DFT results

Ge-O bond-breaking step for Ge (cluster model GeH2(GeH3)-OH) reacting with H3PO4 in water, 1 M etchant, 3 more waters treated explicitly, associative channel; ωB97M-V/SMD//B3LYP-D4 (remark: this method missed its lab check); Gibbs energy of the reactant complex relative to the separated reactants (25 °C) 19.3 kJ/mol; Gibbs energy of the first transition state relative to the separated reactants (Ge-O forms and H transfer, 25 °C) 47.7 kJ/mol; Gibbs energy of the intermediate relative to the separated reactants (adduct, 25 °C) 9.3 kJ/mol; Gibbs energy of the product complex relative to the separated reactants (25 °C) -0.7 kJ/mol
neutral aqueous hydrolysis of Si(OSiH3)F2–OSiH3 (a cluster mimicking SiO2) at the Si–O bond, 3 additional explicit water molecules, pure water, associative mechanism; DLPNO-CCSD(T)/CBS//B3LYP-D4 plus ωB97M-V/SMD solvation (remark: this method missed its lab check); Gibbs energy of the reactant complex relative to the separated reactants (25 °C) 27.6 kJ/mol; Gibbs energy of the first transition state relative to the separated reactants (Si-O forms, 25 °C) 48.4 kJ/mol; Gibbs energy of the first intermediate relative to the separated reactants (adduct, 25 °C) 34.6 kJ/mol; Gibbs energy of the second intermediate relative to the separated reactants (adduct, 25 °C) 48.2 kJ/mol; Gibbs energy of the third transition state relative to the separated reactants (H transfer, 25 °C) 56.7 kJ/mol; Gibbs energy of the third intermediate relative to the separated reactants (adduct, 25 °C) 52.5 kJ/mol